{"formula": "tetragonal Y₃HfPt₄PbBi₃", "sg": "P4̄m2, No. 115", "xc": "DFT-r2SCAN", "formation energy [eV per atom]": -1.06}
{"formula": "HgSc5Cr5F30", "sg": "P1", "xc": "r2SCAN+U", "density [g/cm³]": 3.46, "energy above competing phases [meV/atom]": 17}
{"formula": "orthorhombic Mn₃Ga₂Si₄", "sg": "Cmcm, No. 63", "xc": "DFT-r2SCAN", "volume [Å³ per atom]": 12.9}
{"formula": "Cr2Nb3WO12", "sg": "I41md", "xc": "r2SCAN+U", "spin polarisation of a current along its best direction [%]": 0.00, "largest altermagnetic splitting [eV]": 0.00, "mean altermagnetic splitting [eV]": 0.000, "lead of the best altermagnetic order over the best other [meV per magnetic atom]": -3.9}